Calculated properties

formula  case  functional  remark  result
amorphous phase of In-Ga-Zn-O with 3:2:1 cation stoichiometry  O atom (bonded to 2 In and 1 Ga at 1.89 to 2.10 Å), sample 7, generated by quenching, no defect introduced  HSE06 on r²SCAN geometries  such values missed their lab check; a learned potential made the glass  quadrupole coupling C_Q of ¹⁷O 3.83 MHz
amorphous In-Ga-Zn oxide (In:Ga:Zn = 1:3:2)  O atom (bonded to 1 Ga and 3 Zn at 1.81 to 2.17 Å), defect-free, quenched sample 8  r2SCAN  such values missed their lab check; a learned potential made the glass  quadrupole coupling C_Q of ¹⁷O 3.67 MHz; field-gradient asymmetry η 0.76
amorphous Ga-Zn-O with Ga:Zn = 5:1  O atom (bonded to 3 Ga at 1.88 to 1.95 Å), sample 4, generated by quenching, no defect introduced  HSE06 on r²SCAN geometries  such values missed their lab check; a learned potential made the glass  quadrupole coupling C_Q of ¹⁷O 6.39 MHz
amorphous phase of In-Ga-Zn-O with 1:4:1 cation stoichiometry  O atom (bonded to 3 Ga; 3.82 Å from the defect) at an O vacancy holding one H (charge +1; as H on metal; the missing O was bonded to 2 Ga and 1 Zn; nearest metals Ga at 1.7 Å, Ga at 2.2 Å, Zn at 2.7 Å, Ga at 2.9 Å and Ga at 3.5 Å)  r2SCAN  such values missed their lab check; a learned potential made the glass  quadrupole coupling C_Q of ¹⁷O 5.81 MHz; field-gradient asymmetry η 0.29